Calculated properties

[PBE-D3] Si in FER-type silica with 0 Ge: binding of H2O = 31.5 kJ/mol, binding of CH3CN = 64.9 kJ/mol, largest sphere that passes = 3.9 Å
[r2SCAN-D4] TON-type SiO2 with 3 CH2 bridges: binding of H2O = 47.1 kJ/mol, density = 1.94 g/cm³